{"compound": "bare TiN(100) slab", "system": "reaction [C4H9S]* + Ru(acac)2(CO)2 → [C4H9S]Ru(acac)2(CO)* + CO (Ru(acac)2(CO)2 = bis(acetylacetonato)dicarbonylruthenium) at a full inhibitor layer of butanethiol (bound by BuSH → C4H9S* + ½ H2; 5.6 per nm²), less one molecule per cell,, in-plane cell area 1.78 nm²", "method": "optB88-vdW//r2SCAN+rVV10", "remark": "not checked against measurements; the reference layer relaxed to a lower form", "overall energy change of reaction from isolated reactants to isolated products [eV]": 2.99}
{"compound": "bare Ru(0001)", "system": "reaction HfCl4 → HfCl3* + Cl* at a full inhibitor layer of CF3C2H4SH (bound by CF3C2H4SH → C3H4SF3* + ½ H2; 5.7 per nm²), less one molecule per cell,, 1.57 nm² cell", "method": "rev-vdW-DF2//r2SCAN+rVV10", "remark": "not checked against measurements; the inhibitors move aside, over an unknown barrier; the reference layer relaxed to a lower form", "reaction energy from the separated reactants to the adsorbed products [eV]": -0.37}